First-principles data

Calculations on molybdenum phosphide (Mo3P) (Pm-3n) (keeping the V3P lattice) with r2SCAN yield a bulk resistivity at room temperature of 10 μΩ-cm. With r2SCAN+rVV10, we obtain for Ga4Ge4Te3S (Pm) a K_0 of 33 GPa. With HSE06, we obtain for Zn2SnTe2Se2 (P2) (under 6 GPa pressure) a theoretical direct gap E_g,dir of 0.484 eV. Calculations on Mo3S3SeTe2 (Cm) with r2SCAN (remark: doubtful: it includes the strain energy of another functional's geometry) yield an E_form of -0.7 eV/atom. With HSE06, we obtain for AcHgO6I (P312) (+1% biaxial strain in the (10-10) plane) a theoretical band gap E_g of 3.1 eV. Calculations on Cs2HgGeSe4 (I-42m) with AM05 yield an E_form of -0.8 eV/atom. Calculations on intermetallic NbAl5 (R-3c) with PBEsol (remark: without LO-TO splitting) yield a highest optical phonon frequency at Γ of 382 cm^-1. Calculations on intermetallic PdCu2Sn2 (P-6m2) with PBEsol yield a theoretical band gap E_g of 0.0 eV.